| Compound | Symmetry | Method | Result | lab value |
|---|---|---|---|---|
| LiPd | #62 | r2SCAN | calculated density 6.85 g/cm³; E_compound − E_competing phases 81 meV per atom; cohesive energy per atom 3.17 eV atom⁻¹; Fermi-level density of states 0.31 per eV per atom | - |
| Pt₃InN | #221 | r2SCAN | calculated density 15.68 g/cm³; E_compound − E_competing phases 678 meV per atom; cohesive energy per atom 4.52 eV atom⁻¹; Fermi-level density of states 0.38 per eV per atom | - |
| Al₃TaW₃N₈ | #63 | r2SCAN | calculated density 10.65 g/cm³; cohesive energy per atom 6.46 eV atom⁻¹ | - |
| CoNi₄Be₂Bi | #129 | r2SCAN | calculated density 8.55 g/cm³; E_compound − E_competing phases 95 meV per atom; cohesive energy per atom 4.29 eV atom⁻¹; Fermi-level density of states 0.55 per eV per atom | - |
| Ba₈Ti₄O₁₅(O₂) | #1 | r2SCAN | calculated density 5.17 g/cm³; E_compound − E_competing phases 23 meV per atom; cohesive energy per atom 6.03 eV atom⁻¹ | - |
| Cs₂Ni₃In₅ | #191 | r2SCAN+rVV10 | calculated density 4.92 g/cm³; cohesive energy per atom 3.16 eV atom⁻¹; Fermi-level density of states 0.379 per eV per atom | - |
| Li₂AgSc₃S₆ | #157 | r2SCAN | calculated density 3.10 g/cm³; E_compound − E_competing phases 25 meV per atom; cohesive energy per atom 4.78 eV atom⁻¹ | - |
| Ba2MnO4 | Pnma | r2SCAN | calculated density 5.63 g/cm³; E_compound − E_competing phases 78 meV per atom; cohesive energy per atom 5.27 eV atom⁻¹ | - |
| Th7CoCu3Si9 | P-6 | r2SCAN | calculated density 8.48 g/cm³; cohesive energy per atom 5.58 eV atom⁻¹; Fermi-level density of states 0.77 per eV per atom | - |
| RbMgSb | Cmcm | r2SCAN | calculated density 3.67 g/cm³; E_compound − E_competing phases 45 meV per atom; cohesive energy per atom 2.36 eV atom⁻¹ | - |
| LuIr₃Sn₂ | #183 | r2SCAN | calculated density 13.77 g/cm³; cohesive energy per atom 5.85 eV atom⁻¹; Fermi-level density of states 0.29 per eV per atom | - |
| MnGa | #62 | r2SCAN | calculated density 7.19 g/cm³; E_compound − E_competing phases 57 meV per atom; cohesive energy per atom 3.21 eV atom⁻¹; Fermi-level density of states 0.39 per eV per atom | - |
| SrPbS₄ | #125 | rev-vdW-DF2 | calculated density 4.95 g/cm³; E_compound − E_competing phases 23 meV per atom | - |
| Co4Be3Ge | Im-3m | r2SCAN | calculated density 7.46 g/cm³; E_compound − E_competing phases 17 meV per atom; cohesive energy per atom 4.44 eV atom⁻¹; Fermi-level density of states 0.33 per eV per atom | - |
| CdSc₄Hf(AsO₄)₆ | #8 | r2SCAN | calculated density 5.11 g/cm³; E_compound − E_competing phases 15 meV per atom; cohesive energy per atom 5.33 eV atom⁻¹ | - |
| Ag₁₃Cu₁₀Te₃I₂₁ | #25 | r2SCAN+rVV10 | calculated density 5.96 g/cm³; E_compound − E_competing phases 65 meV per atom; cohesive energy per atom 2.72 eV atom⁻¹; Fermi-level density of states 0.30 per eV per atom | - |
| lead(IV) oxide (PbO₂) | #60 | r2SCAN | calculated density 9.55 g/cm³; E_compound − E_competing phases 6 meV per atom; cohesive energy per atom 3.79 eV atom⁻¹; Fermi-level density of states 0.02 per eV per atom | PbO2 (P42/mnm): cohesive energy = 232 kcal/mol, or 3.35 eV per atom; PbO2 (phase not stated): density = 9375 kg/m³ (tetragonal) |
| CrRh₂Te₄ | #12 | r2SCAN | calculated density 7.80 g/cm³; E_compound − E_competing phases 12 meV per atom; cohesive energy per atom 3.78 eV atom⁻¹; Fermi-level density of states 0.33 per eV per atom | - |
| Th₁₀Bi₇ | #162 | r2SCAN+rVV10 | calculated density 11.84 g/cm³; cohesive energy per atom 5.44 eV atom⁻¹; Fermi-level density of states 0.858 per eV per atom | - |
| Ti7Pt6Cu3N3 | Pm-3m | r2SCAN | calculated density 11.66 g/cm³; E_compound − E_competing phases 133 meV per atom; cohesive energy per atom 5.94 eV atom⁻¹; Fermi-level density of states 0.44 per eV per atom | - |
| YNi₃Ga₉ | #155 | r2SCAN+U | calculated density 7.25 g/cm³; Fermi-level density of states 0.18 per eV per atom | - |
| PbCu4Au3O12 | P2 | r2SCAN | calculated density 8.62 g/cm³; E_compound − E_competing phases 73 meV per atom; cohesive energy per atom 3.61 eV atom⁻¹; Fermi-level density of states 0.13 per eV per atom | - |
| LaRh | Cmcm | r2SCAN | calculated density 8.50 g/cm³; cohesive energy per atom 5.45 eV atom⁻¹; Fermi-level density of states 0.342 per eV per atom | - |
| Sc₂GeO₅ | #15 | r2SCAN | calculated density 3.97 g/cm³; E_compound − E_competing phases -7 meV per atom; cohesive energy per atom 6.39 eV atom⁻¹ | - |